Compound & Symmetry & Case & Functional & Remark & Result \\
\hline
amorphous In-Ga oxide (In:Ga = 1:1) & - & Ga atom (bonded to 5 O; 3.47 Å from the defect) at an O vacancy (charge 0; the missing O was bonded to 3 In and 1 Ga; nearest metals Ga at 1.5 Å, In at 2.0 Å, In at 2.4 Å, In at 2.5 Å and Ga at 3.5 Å) & LAK on r2SCAN geometries & such values missed their lab check; a learned potential made the glass & quadrupole coupling C_Q of ⁷¹Ga -11.5 MHz \\
oxygen vacancy in amorphous In–Ga–Zn–O (In:Ga:Zn = 3:1:1) & - & averaged over sites & HISS & a learned potential made the glass; not checked against measurements; some of its traps are shallow in r2SCAN, and may ionise in a larger cell; leaves out sites that trap nothing; at some sites another trap is over 1 eV lower & transition level below conduction band (+2/0) 0.00 eV; transition level below conduction band (+2/0, after any downhill hop at each charge) -0.17 eV; transition level below conduction band (+2/0, with both charges kept at one site) 0.08 eV \\
gas-phase dissociation SeMe(OtBu) → SeMe + OtBu & - & - & ωB97M-V//ωB97X-D3(BJ) & not checked against measurements & bond dissociation energy at 0 K 2.26 eV \\
the aqueous cleavage of the Si-N bond of SiF3-N(SiH3)2 (a cluster model of silicon nitride) by HF & - & 6 further explicit waters, etchant at 1 mol/L, associative path & LC-ωPBE-D3(BJ)/SMD//B3LYP-D4 & this method missed its lab check & Gibbs energy of the first intermediate relative to the separated reactants (adduct, 25 °C) -9.0 kJ/mol; Gibbs energy of the second transition state relative to the separated reactants (Si-O forms, 25 °C) 24.8 kJ/mol; Gibbs energy of the second intermediate relative to the separated reactants (adduct, 25 °C) 17.2 kJ/mol; Gibbs energy of the third transition state relative to the separated reactants (2 H transfers, 25 °C) 15.3 kJ/mol; Gibbs energy of the third intermediate relative to the separated reactants (adduct, 25 °C) -29.1 kJ/mol; Gibbs energy of the fourth transition state relative to the separated reactants (H transfer, 25 °C) -22.6 kJ/mol \\
surface dissociation step Hf(NH)Br$_4$* + * → Hf(NH)Br$_3$* + Br* on Hf/N-terminated HfN(100) & - & - & harmonic transition-state theory on r2SCAN+rVV10//rev-vdW-DF2 & the same calculation in rev-vdW-DF2 missed its lab check on barriers & log10 of the forward rate constant in s⁻¹ (200 °C) 7.8; log10 of the forward rate constant in s⁻¹ (300 °C) 8.6; log10 of the forward rate constant in s⁻¹ (400 °C) 9.2; log10 of the backward rate constant in s⁻¹ (300 °C, per site at unit coverages) 2.0 \\
Si-C oxidation in SiF$_3$-CH$_2$SiH$_3$ (SiC or SiCO cluster model) by H$_2$O$_2$ with F⁻, aqueous & - & 3 extra explicit H2O, preassociated etchant at 1 mol/L, multistep oxidation & PBE0-D3(BJ)/SMD//B3LYP-D4 & this method missed its lab check; no saddle was found, so a constrained structure stands in for it; in ωB97M-V/SMD it lies below a neighboring minimum, so is no barrier from that side & Gibbs energy of the first transition state relative to the separated reactants (Si-F forms, 25 °C) 22.1 kJ/mol \\
HF$_2$⁻-mediated Si–O bond scission in the SiO$_2$ model cluster Si(OH)$_3$-OSiH$_3$ in water & - & with 4 extra explicit water molecules and 1 M etchant, via an associative route & ωB97M-V/C-PCM//B3LYP-D4 & this method missed its lab check & Gibbs energy of the intermediate relative to the separated reactants (adduct, 25 °C) 23.9 kJ/mol \\
pre-reaction complex of the gas-phase ligand exchange Ni(CH$_3$)Cl + Al(CH$_3$)$_3$ → Ni(CH$_3$)$_2$ + Al(CH$_3$)$_2$Cl & - & triplet state & PW6B95-D3(BJ)//ωB97X-D3(BJ) & not checked against measurements & enthalpy at 298 K relative to the separated reactants -124.3 kJ/mol \\
the reaction SiF4* → SiF3* + F* on Ru/Si-terminated CsCl-type RuSi(110) precovered with 12.3 F per nm² & - & 0.97 nm² cell & optB88-vdW//rev-vdW-DF2 & the same calculation in rev-vdW-DF2 missed its lab check on clean surfaces' barriers; the surface itself rearranges; the layer rearranges into a lower form than its reference; an adsorbed state may be short-lived; the layer has a lower arrangement that the search missed; counts from the reactant's rearranged layer; may include a further rebuilding of the surface & activation barrier from the adsorbed reactant 2.25 eV \\
hydroxylated α-Al$_2$O$_3$ (0001) facet with bridge-bonded OH at a surface concentration of 15.3/nm² & - & O atom (in C4H10AlO3; bonded to H, O and Al; donating an H bond to O) of the adsorbed product of the step O-AlEt2* + O3 → O-AlEt(CH2CH2-OOOH)* (earlier: AlEt3 monomer binds at O-H and loses Et as C2H6), surface coverage 0.73 nm⁻² & HSE06 ΔSCF on r2SCAN+rVV10 geometries & its lab check passed, but had no case like this; the product may have lower forms; less sure, as electrons probably drifted into a level that the hole pulls down & core-level O 1s binding energy (from the vacuum level of the adsorbate-free surface, calibrated to one measured line) 537.88 eV; core-level O 1s binding-energy shift (relative to the substrate's own line) 3.72 eV \\
InP & - & V$_\text{P}$-Mg$_\text{In}$ complex, charge +1, spin 1/2, about C3v symmetry, nucleus: P with 4 In at 2.52 to 2.59 Å, 2.52 Å from the atom with the most spin, mean of 3 alike & DD-PBE0 on HSE06 geometries & this charge is never the stable one; the isotropic part lacks core polarization & isotropic ³¹P hyperfine coupling a 12.4 MHz; axial ³¹P hyperfine coupling b (A∥ = a + 2b) 9.73 MHz \\
bromellite (BeO) & - & B$_\text{Be}$, net spin moment: 0 μB for charge +1, 1 μB for charge 0 & DFT-HSE06 & one charge is never the lowest (negative U) & transition level above valence band (+1/0) 8.08 eV; transition level below conduction band (+1/0) 1.48 eV \\
non-crystalline Ga-Zn oxide of metal composition Ga:Zn = 1:5 & - & Zn atom (bonded to 4 O at 1.89 to 2.11 Å) (the 2nd highest in coupling of 3 such), no defects, quench #3 & HSE06 on r2SCAN geometries & such values missed their lab check; a learned potential made the glass & quadrupole coupling C_Q of ⁶⁷Zn -22.0 MHz \\
O vacancy in the near-interface region of the SiO$_2$/4H-SiC stack with polar interfaces, model 3 & - & 3.2 Å into a-SiO$_2$ from interface 1, SiO$_2$/4H-SiC(0001) (Si face), 2 Si neighbors & DFT-HSE06 & one site in one model & net spin moment (charge state -2) 0.00 μB; shortest distance across the vacancy, Si-Si (charge state -2) 4.14 Å \\
hexagonal 2H-WSe$_2$ (P63/mmc) with W sites 4.17% occupied by Hf (6.7×10²⁰ dopants/cm³) & - & bulk layered host at its undoped r2SCAN+rVV10 lattice constants, regularly spaced neutral dopants, without spin-orbit effects & r2SCAN on r2SCAN+rVV10 geometries & not checked against measurements; the sampled k-points may miss some valleys & Fermi level below the valence band edge (undoped host with as many holes in jellium) 0.391 eV \\
Si$_2$Cl$_6$* on Si-terminated TaSi$_2$(10$\bar{1}$2) precovered with 11.8 Si*/nm² & - & slab area 1.53 × 10⁻¹⁴ cm² per cell & rev-vdW-DF2 & - & net Bader charge on the adsorbate -0.08 e; work function change on adsorption -0.09 eV; highest harmonic wavenumber of the adsorbate 581 cm-1 \\
intermediate in the aqueous cleavage of the Si-N bond of Si(OSi(OH)3)(OH)2-NHSiH3 (a cluster model of nitride with silica on it) by two HF & - & 3 further explicit waters, etchant at 1 mol/L, its parts already together, associative path; at this point: adduct & B3LYP-D4/C-PCM & - & Si-N distance (bond to the leaving group) 2.024 Å; Si-F distance (new bond) 1.695 Å; angle between the new bond and the bond to the leaving group 176 degrees \\
H$_3$PO$_4$-driven aqueous cleavage of the Si-N bond in the Si-rich SiN_x model cluster Si(SiH$_3$)$_2$(NH$_2$)-NHSiH$_3$ & - & with 3 extra explicit water molecules and 1 M etchant, via an associative route & ωB97M-V/SMD//B3LYP-D4 & this method missed its lab check; no saddle was found, so a constrained structure stands in for it & Gibbs energy of the first transition state relative to the separated reactants (Si-O forms, 25 °C) 19.1 kJ/mol; Gibbs energy of the third transition state relative to the separated reactants (Si-N breaks, 25 °C) -9.8 kJ/mol \\
gaseous CH3Si(CH3)2SiCl2CH3 & - & - & ωB97X-D3(BJ) & - & dipole moment 2.84 D \\
La-P co-doped m-HfO$_2$ (P21/c), 3.12 cat% La and 3.12 cat% P & - & zero pressure, one Hf$_{30}$LaPO$_{64}$ SQS & DFT-HSE06 & not checked against measurements & computed band gap (counting any defect levels) 5.9 eV \\
the first transition state in the aqueous cleavage of the Si-Si bond of SiF3-SiH3 (a cluster model of silicon) by acid hydrolysis with H3O⁺ & - & 3 further explicit waters, etchant at 1 mol/L, associative path; at this point: Si-O forms and H transfer & ωB97M-V/SMD//B3LYP-D4 & - & Si-Si Wiberg bond order (bond to the leaving group) 0.91; intrinsic atomic orbital charge on the central Si 1.67 e; intrinsic atomic orbital charge on the leaving Si 0.31 e; Si-O Wiberg bond order (forming bond) 0.23 \\
Ge & - & In$_\text{Ge}$-Ga$_\text{Ge}$ complex, net spin moment: 0 μB for charge 0, 1 μB for charge -1 & DFT-HSE06 & the pair isn't bound at some charges; from an extrapolated curve; such values missed their lab check & relaxation energy (charge 0, from the geometry of charge -1) 0.11 eV; Huang Rhys factor (charge 0, from the geometry of charge -1) 8.0 \\
ordered Hf$_{0.5}$Zr$_{0.5}$O$_2$ & Pc & V$_\text{Zr}$-W$_\text{Hf}$ complex, polar orthorhombic phase, Hf and Zr in alternate (001) planes, charge -3, spin 1/2, about C1 symmetry, nucleus: W with 7 O at 1.77 to 2.50 Å, part of the defect and with the most spin & DD-PBE0 on HSE06 geometries & transition-metal guests' couplings missed their lab check; the orbital term is left out, and may be large; the isotropic part lacks core polarization & axial ¹⁸³W hyperfine coupling b (A∥ = a + 2b) -33.3 MHz \\
Si(100)-(2×1), with one H on each dimer atom & - & Mo atom (in Cl4HMo; bonded to H and 4 Cl) of reacted MoOCl4 (split into Cl4Mo (on H) and O (on Si)), coverage 0.85 per nm² & r2SCAN ΔSCF on r2SCAN+rVV10 geometries & its lab check passed, but had no case like this; its calibration, in a metal, may not carry over; other products may be lower; less sure, as electrons probably drifted into a level that the hole pulls down; about the mean of a spin-split line; less sure for a transition metal in a compound & core-level Mo 3d5/2 binding energy (from the vacuum level of the adsorbate-free surface, calibrated to one measured line) 235.39 eV \\